Computed values

At the r2SCAN level, the polar Pca2₁ phase of HfO2 with 6.25 cat.% K and compensating vacancies on 4.69% of O sites (relaxed lattice parameters and positions (zero stress), one Hf30K2O61 SQS, no configurational averaging) (remark: not checked against measurements; the polar phase is strongly distorted) shows a lattice constant a of 5.229 Å, a b-axis length of 5.048 Å and a c of 5.115 Å.
At the r2SCAN+rVV10 level, (In + P)-doped rutile TiO2 (16-f.u. cell, Ti sites substituted with 1 In and 1 P) (lowest-energy arrangement identified, zero stress, space group Cm (No. 8), axes of the ideal rutile cell with a ≤ b) (remark: not checked against measurements) shows an a of 4.594 Å, a cell length b of 4.594 Å, a lattice constant c of 2.952 Å, a formula unit volume V_fu of 31.14 Å^3 and a largest deviation of α, β or γ from 90° of 0.9 °.
According to r2SCAN+rVV10, perovskite-type NaTaO3 (P21/c phase, (111) film, biaxial strain of 0%, a ≤ b ≤ c in pseudocubic notation) (remark: not checked against measurements; functionals give different space groups) has an a of 3.857 Å, a cell length b of 3.857 Å, a lattice constant c of 3.877 Å, a formula unit volume V_fu of 57.67 Å^3, a mean bridging-anion bond angle between neighbouring octahedra of 155.2 ° and a largest deviation of α, β or γ from 90° of 0.3 °.
According to PBEsol, a rutile TiO2 supercell (16 formula units) with 1 Ga substituting for Ti and 1 Cl for O (lowest-energy arrangement identified, zero stress, space group Cm (No. 8), axes of the ideal rutile cell with a ≤ b) (remark: not checked against measurements; the rutile cell can't hold a distortion that may lower it) has an a of 4.645 Å, a cell length b of 4.645 Å, a lattice constant c of 2.952 Å, a formula unit volume V_fu of 31.83 Å^3 and a largest deviation of α, β or γ from 90° of 2.0 °.
According to r2SCAN+rVV10, Mg-Hf co-doped h-BN-like AlN (16.7% Mg, 16.7% Hf of cation sites), constrained to be planar (+1% biaxial strain relative to the wurtzite phase's (0001) plane, one Al32Mg8Hf8N48 SQS cell) (remark: not checked against measurements) has a lattice constant a of 3.268 Å and a c of 4.461 Å.
At the r2SCAN+rVV10 level, (In, Nb) co-doped SrHfO3 perovskite (1 In and 1 Nb on Hf sites per 8 f.u.) (most stable configuration found, fully relaxed, P-1 symmetry, pseudocubic a ≤ b ≤ c) (remark: not checked against measurements) shows an a of 4.064 Å, a cell length b of 4.071 Å, a lattice constant c of 4.079 Å, a formula unit volume V_fu of 67.49 Å^3, a mean bridging-anion bond angle between neighbouring octahedra of 157.5 ° and a largest deviation of α, β or γ from 90° of 0.3 °.
According to LDA, the polar Pca2₁ phase of HfO2 with 3.12 cat.% Be and compensating vacancies on 1.56% of O sites ((111) film, -2% biaxial strain, one Hf31BeO63 SQS) (remark: not checked against measurements) has a lattice constant a of 5.142 Å, a b-axis length of 4.953 Å and a c of 4.944 Å.
At the RPBE level, AuSn (space group P63/mmc) (NiAs prototype) shows an a of 4.461 Å and a lattice constant c of 5.725 Å. As measured, it has a = 4.328 Å (NiAs type).
At the PBEsol level, NaCl-type Zn0.67Mg0.33O with Ca substituting 8.33% of the cations (relaxed lattice parameters and positions (zero stress), one Zn28Mg16Ca4O48 SQS, no configurational averaging) (remark: not checked against measurements) shows a lattice constant a of 4.294 Å.
At the LDA level, Ruddlesden-Popper Sr5Ti4O13 with 2 Sr replaced by Ca per 2 formula units (lowest arrangement found, stress-free, space group Cc, the ideal Ruddlesden-Popper cell's axes a ≤ b) (remark: not checked against measurements) shows an a of 3.853 Å, a cell length b of 3.853 Å, a lattice constant c of 34.954 Å, a formula unit volume V_fu of 259.40 Å^3, a mean bridging-anion bond angle between neighbouring octahedra of 169.8 ° and a largest deviation of α, β or γ from 90° of 0.3 °.
According to r2SCAN, the layered hexagonal polymorph of AlN (kept unbuckled) containing 4.17% silicon in its cation sublattice and 4.17% carbon in its anion sublattice (relaxed lattice parameters and positions (zero stress), one Al46Si2C2N46 SQS, no configurational averaging) (remark: not checked against measurements) has a lattice constant a of 3.287 Å and a c of 4.161 Å.
According to r2SCAN+rVV10, rock salt-type GaN:Li,Ta (8.33% Li, 8.33% Ta, relative to all cations) (relaxed lattice parameters and positions (zero stress), one Ga40Li4Ta4N48 SQS, no configurational averaging) (remark: not checked against measurements) has a lattice constant a of 4.239 Å.
According to r2SCAN+rVV10, (Y, F) co-substituted perovskite BaZrO3 (1 Y on Zr sites and 1 F on O sites per 8 formula units) (zero-stress geometry with Cm symmetry, lowest-energy atomic arrangement found, axes chosen so that a_pc ≤ b_pc ≤ c_pc) (remark: not checked against measurements) has an a of 4.212 Å, a cell length b of 4.214 Å, a lattice constant c of 4.214 Å, a formula unit volume V_fu of 74.81 Å^3, a mean bridging-anion bond angle between neighbouring octahedra of 170.3 ° and a largest deviation of α, β or γ from 90° of 0.1 °.
According to HSE06, HfO2 (polar orthorhombic, No. 29) doped with Y on 3.12% of cation sites and H on 1.56% of anion sites (relaxed lattice parameters and positions (zero stress), one Hf31YO63H SQS, no configurational averaging) (remark: not checked against measurements) has a lattice constant a of 5.249 Å, a b-axis length of 5.041 Å and a c of 5.071 Å.
According to PBEsol, wurtzite GaN with 2.08% of the anions replaced by P (σ = 0, Ga48PN47 supercell) (remark: not checked against measurements) has a lattice constant a of 3.196 Å and a c of 5.210 Å.
According to LDA, Zn-Sn co-doped h-BN-like AlN (8.33% Zn, 8.33% Sn of cation sites), constrained to be planar (relaxed lattice parameters and positions (zero stress), one Al40Zn4Sn4N48 SQS, no configurational averaging) (remark: not checked against measurements) has a lattice constant a of 3.309 Å and a c of 4.254 Å.
At the PBEsol level, layered hexagonal (held flat) AlN with Ca on 16.7% of the cation sites and Si on 16.7% of the cation sites (clamped to the wurtzite phase's (0001) plane at +3% biaxial strain, one quasi-random Al32Ca8Si8N48 cell) (remark: not checked against measurements) shows a lattice constant a of 3.283 Å and a c of 4.407 Å.
At the LDA level, ZnO in the flat-layer P6_3/mmc-type hexagonal structure (planarity imposed), 25% of cation sites occupied by Be (0% biaxial strain relative to the wurtzite phase's (0001) plane, one Zn36Be12O48 SQS cell) (remark: not checked against measurements) shows a lattice constant a of 3.054 Å and a c of 4.964 Å.
According to HSE06, wurtzite ZnO doped with Zr (4.17% of cation sites), charge-compensated by cation vacancies (4.17% of cation sites) (relaxed lattice parameters and positions (zero stress), one Zn44Zr2O48 SQS, no configurational averaging) (remark: not checked against measurements) has a lattice constant a of 3.271 Å and a c of 5.184 Å.
According to LDA, wurtzite ZnO doped with In (8.33% of cation sites), charge-compensated by cation vacancies (4.17% of cation sites) (relaxed lattice parameters and positions (zero stress), one Zn42In4O48 SQS, no configurational averaging) (remark: not checked against measurements) has a lattice constant a of 3.228 Å and a c of 5.129 Å.
According to PBEsol, anatase TiO2 with 1 S for O in 16 formula units (stress-free, space group P1, the ideal anatase cell's axes a ≤ b) (remark: not checked against measurements; functionals give different space groups) has an a of 3.775 Å, a cell length b of 3.807 Å, a lattice constant c of 9.608 Å, a formula unit volume V_fu of 34.52 Å^3 and a largest deviation of α, β or γ from 90° of 0.4 °.
According to r2SCAN+rVV10, (La, Sc) co-substituted perovskite BaTiO3 (2 La on Ba sites and 2 Sc on Ti sites per 8 formula units) (single SQS, zero stress, space group Cm, pseudocubic a ≤ b ≤ c) (remark: not checked against measurements) has an a of 4.011 Å, a cell length b of 4.011 Å, a lattice constant c of 4.017 Å, a formula unit volume V_fu of 64.62 Å^3, a mean bridging-anion bond angle between neighbouring octahedra of 171.7 ° and a largest deviation of α, β or γ from 90° of 0.3 °.
According to RPBE, ZrC (space group Fm-3m) has an a of 4.734 Å. Measurements on ZrC (Fm-3m) find a = 4.683 Å (NaCl type, 296 K).
According to PBEsol, (Zn + Ta)-doped rutile TiO2 (16-f.u. cell, Ti sites substituted with 1 Zn and 2 Ta) (lowest-energy arrangement identified, zero stress, space group Cm (No. 8), axes of the ideal rutile cell with a ≤ b) (remark: not checked against measurements; the rutile cell can't hold a distortion that may lower it) has an a of 4.624 Å, a cell length b of 4.624 Å, a lattice constant c of 2.963 Å, a formula unit volume V_fu of 31.68 Å^3 and a largest deviation of α, β or γ from 90° of 0.1 °.
According to r2SCAN, gallium(III) antimonide (space group F-43m) (hydrostatic pressure fixed at 8 GPa) has an a of 5.905 Å. Experiment gives GaSb (zincblende, F-43m) at ambient pressure a = 6.12 Å (293 K).
According to r2SCAN+rVV10, (La, Li) co-doped BaZrO3 perovskite (1 La and 1 Li on Ba sites per 8 f.u.) (most stable configuration found, stress-free, Pm symmetry, pseudocubic setting (a ≤ b ≤ c)) (remark: not checked against measurements) has an a of 4.158 Å, a cell length b of 4.160 Å, a lattice constant c of 4.181 Å, a formula unit volume V_fu of 72.33 Å^3 and a mean bridging-anion bond angle between neighbouring octahedra of 166.6 °.
According to LDA, Sr-Hf codoped zincblende AlN with 16.7% and 16.7% of the cations replaced, respectively (relaxed lattice parameters and positions (zero stress), one Al32Sr8Hf8N48 SQS, no configurational averaging) (remark: not checked against measurements) has a lattice constant a of 4.604 Å.
According to LDA, HfO2 (polar orthorhombic, No. 29) doped with Sc on 6.25% of cation sites and H on 3.12% of anion sites (relaxed lattice parameters and positions (zero stress), one Hf30Sc2O62H2 SQS, no configurational averaging) (remark: not checked against measurements) has a lattice constant a of 5.172 Å, a b-axis length of 4.974 Å and a c of 5.000 Å.
At the PBEsol level, rocksalt MgO with 1 substitutional Ti_Mg and 1 V_Mg per 16 f.u. (most stable configuration found, fully relaxed, I4/mmm symmetry, pseudocubic a ≤ b ≤ c) (remark: not checked against measurements) shows an a of 4.207 Å, a cell length b of 4.207 Å, a lattice constant c of 4.227 Å and a formula unit volume V_fu of 18.70 Å^3.
At the r2SCAN level, HfOsP (space group P-62m) (remark: the lattice has imaginary phonons at 295 K in one or more functionals) shows an a of 6.3829 Å and a lattice constant c of 3.8337 Å. As measured, it has a = 6.417, c = 3.792 Å (ordered Fe2P type).
According to r2SCAN+rVV10, perovskite BaZrO3 with 1 Mg for Zr and 2 Ta for Zr in 8 formula units (lowest arrangement found, stress-free, space group P4/mmm, pseudocubic axes a ≤ b ≤ c) (remark: not checked against measurements; its symmetry isn't settled) has an a of 4.142 Å, a cell length b of 4.161 Å, a lattice constant c of 4.161 Å, a formula unit volume V_fu of 71.71 Å^3 and a mean bridging-anion bond angle between neighbouring octahedra of 180.0 °.
According to r2SCAN+rVV10, layered hexagonal (held flat) AlN with Li on 12.5% of the cation sites and Si on 25% of the cation sites (stress-free, one quasi-random Al30Si12Li6N48 cell) (remark: not checked against measurements) has a lattice constant a of 3.286 Å and a c of 4.053 Å.